{"formula": "monoclinic (P21/c) Hf0.5Zr0.5O2 with Sn on 6.25% of the cation sites", "case": "clamped to the polar phase's (111) plane at +2% biaxial strain, in its own lowest orientation, one quasi-random Hf15Zr15Sn2O64 cell", "xc": "DFT (PBEsol)", "remark": "not checked against measurements", "total energy difference with respect to the Pca2_1 ferroelectric film [meV per formula unit]": -14.8}
{"formula": "amorphous ternary oxide containing gallium and zinc in a mole ratio of 1 to 1", "case": "Zn atom (bonded to 4 O; 3.41 Å from the defect) at an O vacancy (charge +2; the missing O was bonded to 2 Ga and 1 Zn; nearest metals Ga at 1.6 Å, Ga at 2.0 Å, Zn at 2.0 Å, Zn at 3.0 Å and Zn at 3.4 Å)", "xc": "LAK on r²SCAN geometries", "remark": "such values missed their lab check; a learned potential made the glass; includes a lasting rearrangement of the glass", "C_Q (e²qQ/h) of ⁶⁷Zn [MHz]": -13.1}
{"formula": "aqueous-phase [CuF4(H2O)2]−", "case": "octahedral, triplet", "xc": "ωB97M-V/SMD//B3LYP-D4 with no outer waters", "IAO-derived charge on the copper atom [e]": 1.85, "mean IAO partial charge on the F ligands [e]": -0.76, "IAO charge per coordinated H2O (avg.) [e]": 0.10, "net atomic charge of the most positive H from IAO population analysis [e]": 0.434, "Cu spin population": 1.17}
{"formula": "galena (lead(II) sulfide)", "case": "erbium at the lead position", "xc": "r²SCAN+rVV10", "Bader charge of the Er atom in charge state +1 [e]": 1.96}
{"formula": "intermediate complex in the ligand exchange WOF4 + Al(CH3)2Cl → WOClF3 + Al(CH3)2F in the gas phase", "case": "singlet, with both the old and the new bonds", "xc": "PBE0-D3(BJ)//ωB97X-D3(BJ)", "remark": "not checked against measurements", "enthalpy relative to the separated reactants at 298 K [kJ mol⁻¹]": -98.4}
{"formula": "reaction chd* → cyclo[CH2CHCHCHCHCH]* + H* on Rh(111) precovered with 1.3 hfac per nm²", "case": "1.57 nm² cell, chd: 1,3-cyclohexadiene, hfac: hexafluoroacetylacetonate", "xc": "harmonic transition-state theory on r²SCAN+rVV10//rev-vdW-DF2", "remark": "the same calculation in rev-vdW-DF2 missed its lab check on clean surfaces' barriers; the slab's lower magnetic state isn't used; may be too fast, as any rise to the separated fragments isn't counted", "log10(k1/s⁻¹), forward step, T = 200 °C": 11.7, "log10(k1/s⁻¹), forward step, T = 300 °C": 12.0, "log10(k1/s⁻¹), forward step, T = 400 °C": 12.2}
{"formula": "amorphous InGaZnO4 of low density (5.24 g/cm³)", "case": "O atom (neighbours Zn at 1.84 Å (which has 3 O), Ga at 1.85 Å (4 O), Zn at 1.89 Å (3 O); 2.8 Å from the defect) at an O vacancy (charge +2; the missing O was bonded to 1 In and 3 Zn; nearest metals In at 2.2 Å, Zn at 2.3 Å, Zn at 2.4 Å, Zn at 2.5 Å and Ga at 3.6 Å), 1 eV broadening, energy scale calibrated to ZnO's measured peak", "xc": "r²SCAN with a full core hole", "remark": "such values missed their lab check; a learned potential made the glass; includes a lasting rearrangement of the glass", "rising-edge energy at 0.25 Mb in the O K-edge absorption spectrum [eV]": 532.15, "center of mass of the O K-edge XAS spectrum between 528 and 548 eV [eV]": 538.83, "oxygen K-edge absorption peak energy (1st of 3 peaks) [eV]": 535.0, "O K-edge NEXAFS peak energy (2nd peak out of 3) [eV]": 540.9, "oxygen K-edge NEXAFS peak position (3rd peak out of 3) [eV]": 543.5}
{"formula": "amorphous In-Ga-Zn-O (In:Ga:Zn = 1:3:2)", "case": "O atom (bonded to 3 Ga at 1.81 to 1.89 Å), defect-free, quenched sample 6", "xc": "LAK on r²SCAN geometries", "remark": "such values missed their lab check; a learned potential made the glass", "¹⁷O QCC (C_Q) [MHz]": 5.45}
{"formula": "BeSe", "sg": "F-43m", "case": "in tension along [111], other stresses relaxed", "xc": "DFT (r2SCAN)", "true stress at 13.8% elongation [GPa]": 12.5, "true stress at 15% elongation [GPa]": 12.1}
{"formula": "Mo (molybdenum)", "sg": "Im-3m, No. 229", "case": "Al_Mo–Ti_Mo defect pair, 108-site supercell, 5.23 Å apart, on lattice sites 5.23 Å apart, sharing no host neighbours", "xc": "DFT (r2SCAN)", "excess relaxation volume of the pair over the two separated defects combined [Å3]": 0.0, "max. displacement of a matrix atom [Å]": 0.05, "partial charge on aluminum from Bader analysis [e]": 1.04, "minimum Al-Mo distance [Å]": 2.76, "displacement of Al from the ideal lattice site [Å]": 0.00, "partial charge on titanium from Bader analysis [e]": 1.21}
{"formula": "amorphous ternary oxide containing indium and gallium in a mole ratio of 1 to 2", "case": "O atom (bonded to 3 In and 1 Ga; 3.60 Å from the defect) at an O vacancy holding one H (charge -1; as H on metal; the missing O was bonded to 3 Ga; nearest metals Ga at 1.9 Å, Ga at 2.2 Å, Ga at 2.5 Å, Ga at 2.5 Å and Ga at 2.9 Å)", "xc": "DFT (r2SCAN)", "remark": "not checked against measurements; a learned potential made the glass; metals trap two of the electrons, and in HSE06 such forms are almost never as stable as charge +1; includes a lasting rearrangement of the glass; without the cell's charged background, about 0.2 eV higher per unit of positive charge; with the core hole its sign may differ", "O 1s binding energy shift without final-state effects, relative to the O average in the defect-free film [eV]": -0.15, "O 1s binding energy shift in the initial-state approximation, relative to the same atom without the defect [eV]": -0.19}
{"formula": "α-quartz GeO2", "sg": "P3121", "case": "B on Ge's site, net spin 1 μB at charge 0 and 0 μB at charge -1", "xc": "hybrid DFT (HSE06)", "remark": "the carrier changes its orbital on the way; one vibration describes it poorly; such barriers missed their lab check, and real ones can be far lower", "Eb,n (classical, CC diagram, q = 0 before capture) [eV]": 0.60}
{"formula": "θ-aluminum oxide", "sg": "C2/m, No. 12", "case": "silicon at the aluminum position complexed with silicon at the aluminum position, charge +1, spin 1/2, on the Al site with 4 O at a mean 1.77 Å and the Al site with 4 O at a mean 1.77 Å, about Cs symmetry, nucleus: Al with 6 O at 1.86 to 2.00 Å, 3.31 Å from the atom with the most spin", "xc": "hybrid DFT (HSE06)", "remark": "this charge is never the stable one", "²⁷Al CQ [MHz]": 3.54, "quadrupolar asymmetry parameter ηQ": 0.23, "Voronoi spin population of the atom [electrons]": 0.019, "PAW-sphere s spin population of the atom [electrons]": 0.008, "p-projected spin magnetization within the atom's PAW sphere [electrons]": 0.009, "integrated d spin density inside the atomic PAW sphere [electrons]": 0.003}
{"formula": "Ti3SiC2 (titanium silicocarbide)", "sg": "P63/mmc, No. 194", "case": "palladium at the carbon position", "xc": "DFT (r2SCAN)", "partial charge on palladium from Bader analysis [e]": -1.17, "local magnetic moment on Pd [μB]": 0, "V_rel [Å3]": 16.4, "minimum Pd-Ti distance [Å]": 2.26, "minimum Pd-Si distance [Å]": 2.93}
{"formula": "the gas-phase protolysis Zr(OH)2F2 + H2O → Zr(OH)3F + HF", "xc": "collision-limit rate theory on ωB97M-V//ωB97X-D3(BJ)", "remark": "this method missed its lab check on rates; no saddle was found, and the real rate may be far lower", "log10 of an upper bound on the fraction of collisions that lead to reaction at 100 °C in the high-pressure limit": -7.0, "log10 of an upper bound on the fraction of collisions that lead to reaction at 200 °C in the high-pressure limit": -5.5, "log10 of an upper bound on the fraction of collisions that lead to reaction at 300 °C in the high-pressure limit": -4.5, "log10 of an upper bound on the fraction of collisions that lead to reaction at 400 °C in the high-pressure limit": -3.8}
{"formula": "SiBr2Cl* → SiBrCl* + Br* on Si-terminated HfSi(210) (b < c < a)", "xc": "harmonic transition-state theory on rev-vdW-DF2", "remark": "this method missed its lab check on barriers", "log10(k1/s⁻¹), forward step, T = 200 °C": 12.0, "log10(k1/s⁻¹), forward step, T = 300 °C": 12.1, "log10(k1/s⁻¹), forward step, T = 400 °C": 12.2, "log10 of the reverse rate constant in s⁻¹ at 300 °C, per site at unit coverages": 8.9}
{"formula": "polar orthorhombic (Pca21) Hf0.5Zr0.5O2 with Al on 6.25% of the cation sites, Gd on 6.25% of the cation sites and compensating vacancies on 3.12% of the O sites", "case": "stress-free, one quasi-random Hf14Zr14Al2Gd2O62 cell, uniform polarization reversal with oxygen crossing the cation planes, through Pbcm", "xc": "DFT (LDA)", "remark": "the same calculation in r2SCAN+rVV10 missed its lab check; real films switch at far lower fields", "theoretical intrinsic coercivity from the steepest slope of the polarization-reversal path, forward [MV/cm]": 15.3, "intrinsic coercive field for backward switching, from the steepest slope of the energy path [MV/cm]": 17.7}
{"formula": "Cl on O's site in amorphous Ga2O3", "case": "at an O site originally bonded to Ga at 1.86 Å, Ga at 1.94 Å, Ga at 2.05 Å, Ga at 2.08 Å", "xc": "DD-PBE0", "remark": "a learned potential made the glass; not checked against measurements; one site in one model; includes a lasting rearrangement of the glass; a lower form of another sort isn't counted", "Fermi level, counted upwards from the conduction band minimum, at which the ion takes two electrons and parts into a neutral O vacancy and a distant ion (charge +1) [eV]": -0.97}
{"formula": "WSi2 (tungsten disilicide)", "sg": "I4/mmm, No. 139", "case": "0.2 at.% excess Si", "xc": "r²SCAN + transition-state theory with r²SCAN vibrations", "remark": "this method missed its lab check on diffusion in compounds; may not be converged with the cell's size; a lower path may exist", "local Arrhenius slope −kB ∂ln D/∂(1/T) at 300 °C for net-transport, non-tracer D of Si within the basal plane [eV]": 3.69, "lg(D⊥c/(cm²/s)) of Si, net-transport non-tracer diffusivity, T = 100 °C": -49.6, "lg(D⊥c/(cm²/s)) of Si, net-transport non-tracer diffusivity, T = 300 °C": -32.2, "lg(D⊥c/(cm²/s)) of Si, net-transport non-tracer diffusivity, T = 400 °C": -27.3, "in-plane (basal) D0 for net mass transport of Si, non-tracer [cm²/s]": 2, "activation volume for net-transport (non-tracer) diffusion of Si in the basal plane [atomic volumes]": 1.29}
{"formula": "amorphous ternary oxide containing gallium and zinc in a mole ratio of 1 to 5", "case": "O atom (bonded to 1 Ga and 3 Zn; 2.95 Å from the defect) at an O vacancy (charge +2; the missing O was bonded to 1 Ga and 3 Zn; nearest metals Zn at 2.3 Å, Zn at 2.4 Å, Zn at 2.5 Å, Ga at 3.1 Å and Zn at 3.4 Å)", "xc": "HSE06 on r²SCAN geometries", "remark": "such values missed their lab check; a learned potential made the glass; includes a lasting rearrangement of the glass", "¹⁷O QCC (C_Q) [MHz]": 4.44}
{"formula": "amorphous ternary oxide containing indium and zinc in a mole ratio of 2 to 1", "case": "Zn atom (bonded to 4 O and 1 H; to 4 O without the defect; 2.19 Å from the defect) at interstitial H (charge -1; as H on metal; nearest metals In at 1.8 Å, Zn at 2.2 Å, Zn at 2.5 Å, In at 2.7 Å and In at 3.0 Å)", "xc": "DFT (r2SCAN)", "remark": "not checked against measurements; a learned potential made the glass; usually not the lowest form at this charge; includes a lasting rearrangement of the glass; without the cell's charged background, about 0.2 eV higher per unit of positive charge; with the core hole its sign may differ", "Zn 1s binding energy shift without final-state effects, relative to the Zn average in the defect-free film [eV]": -0.17, "Zn 1s binding energy shift in the initial-state approximation, relative to the same atom without the defect [eV]": 0.01}
{"formula": "amorphous ternary oxide containing gallium and zinc in a mole ratio of 2 to 1", "case": "Ga atom (bonded to 4 O; 3.59 Å from the defect) at an O vacancy holding two H (charge +2; as one H on metal and a hydroxyl; the missing O was bonded to 2 Ga and 1 Zn; nearest metals Ga at 1.8 Å, Ga at 1.9 Å, Zn at 3.2 Å, Ga at 3.4 Å and Ga at 3.5 Å)", "xc": "LAK on r²SCAN geometries", "remark": "such values missed their lab check; a learned potential made the glass", "C_Q (e²qQ/h) of ⁷¹Ga [MHz]": 5.7}
{"formula": "amorphous ternary oxide containing indium and gallium in a mole ratio of 2 to 1", "case": "O atom (neighbours Ga at 1.98 Å (which has 5 O), In at 2.14 Å (5 O), In at 2.18 Å (6 O), In at 2.27 Å (6 O)), defect-free, quenched sample 8, 1 eV broadening, energy scale calibrated to ZnO's measured peak", "xc": "LAK with a full core hole on r²SCAN geometries", "remark": "not checked against measurements; a learned potential made the glass", "O K-edge XAS peak cross-section (1st of 3 peaks) [Mb]": 1.09, "O K-edge XAS peak cross-section (peak 2 of 3) [Mb]": 0.71, "σ_peak (O K-edge XAS, peak 3 of 3) [Mb]": 0.63}
{"formula": "free-standing (100) slab of polar orthorhombic (Pca21) Hf0.5Zr0.5O2 with 6 cation layers", "case": "polar axis c, Hf and Zr in alternate planes, 1×2 cell, bare, doped with 1 Ce for Hf per 51 Å² cell, dopants in the middle layers", "xc": "r²SCAN+rVV10", "remark": "not checked against measurements", "Ce incorporation energy per Ce (fluorite CeO2 in, monoclinic HfO2 out) [eV per Ce]": 0.623}
{"formula": "Aurivillius-phase SBT", "sg": "Cmc21, No. 36", "case": "aluminum at the strontium position, in the growth that favours it most, with chemical potentials relative to the elements of -4.91 eV for Al and -5.01 eV for Sr", "xc": "r²SCAN with HSE06 band edges + a hydrogenic model with r²SCAN's band mass", "remark": "not checked against measurements", "defect formation energy at the valence band maximum (q = 0) [eV]": 3.64}
{"formula": "Cu", "sg": "Fm-3m", "case": "cleavage through a sheet of Ag on Cu sites in the (111) plane, 9.04 Ag per nm² or 1 per 2 primitive cells of the plane, neutral cell, cut between atomic planes 2.06 Å apart", "xc": "PBEsol on rescaled r²SCAN geometries", "remark": "not checked against measurements", "relaxed W_sep (total for the two surfaces) [J/m2]": 2.63}
{"formula": "glassy Si2N2O", "case": "reaction Si-N + HCl → Si-Cl + H-N of one molecule with one Si-N bond, at one 1.73 Å bond picked for a low transition state, with the attacked Si bonded to 1 O and 3 N, and the leaving N to 3 Si at angles of 93° and 156° to the bond", "xc": "r²SCAN on r²SCAN+rVV10 geometries", "remark": "the same calculation in r2SCAN+rVV10 missed its lab check on reaction energies; a learned potential made the glass; the attacked bond doesn't fully break", "reaction energy ΔE referenced to the isolated molecule and the bare glass, negative if favorable [eV]": 0.35}
{"formula": "bixbyite yttria", "case": "vanadium at the yttrium position, charge -1, spin 3/2, on the Y site with 6 O at a mean 2.28 Å, about S6 symmetry, nucleus: Y with 6 O at 2.23 to 2.33 Å, 3.45 Å from the atom with the most spin, mean of 6 alike", "xc": "PBEsol on HSE06 geometries", "Voronoi spin population of the atom [electrons]": 0.005}
{"formula": "a bilayer of WSSe (S-W-Se from the bottom) on WSSe (Se-W-S from the bottom) in AbA BcB stacking", "case": "at +2% biaxial strain, sites lettered from the bottom, anions in capitals", "xc": "optB86b-vdW", "remark": "not checked against measurements", "Δφ (electrostatic potential in vacuum, above minus below) [mV]": -74.1, "interlayer shear frequency ωS in the rigid-layer model [cm⁻¹]": 16.4, "wavenumber of the rigid-layer breathing mode [cm⁻¹]": 27.8, "valence band splitting at the K point (top two bands) [meV]": 79, "interlayer electrostatic potential difference (top minus bottom, averaged over each layer's atoms) [mV]": -73.6}
{"formula": "amorphous In-Ga-Zn-O (In:Ga:Zn = 2:3:1)", "case": "In atom (bonded to 6 O; 3.66 Å from the defect) at an O vacancy holding one H (charge -1; as H on metal; the missing O was bonded to 2 In, 1 Ga and 1 Zn; nearest metals In at 1.7 Å, Zn at 2.2 Å, Ga at 2.3 Å, In at 3.1 Å and Ga at 3.4 Å)", "xc": "DFT (r2SCAN)", "remark": "such values missed their lab check, which had only other elements; a learned potential made the glass; it may ionize in a larger cell; metals trap two of the electrons, and in HSE06 such forms are almost never as stable as charge +1; the sign means little, as η is near 1", "C_Q (e²qQ/h) of ¹¹⁵In [MHz]": -127, "ηQ": 0.98}
{"formula": "Ge(111), with one F on each top Ge atom", "case": "etch step (*Ge)3GeF + HCl(g) → (*Ge)2GeClF + *GeH (HCl breaking the Ge-Ge back bond), 1.25 nm² cell", "xc": "ωB97M-V//r²SCAN+rVV10", "remark": "r2SCAN+rVV10 missed its lab check on barriers", "activation energy Ea, referenced to the adsorbed state [eV]": 1.83, "ΔETS (relative to the separated reactants) [eV]": 1.67, "Eb,rev [eV]": 1.44, "overall barrier (largest rise from any state to a later one) [eV]": 1.83}
{"formula": "reaction [Pt(C5H7O2)(H2O)2]⁺(aq) ⇌ [Pt(C5H7O2)(OH)(H2O)](aq) + H⁺(aq)", "case": "ligand, in any protonation state: acetylacetonate", "xc": "ωB97M-V/C-PCM//B3LYP-D4 with no outer waters and a literature proton hydration energy", "remark": "the same calculation in ωB97M-V/SMD missed its lab check; a structure keeps a stray imaginary mode", "pK_a at 25 °C": 1.4}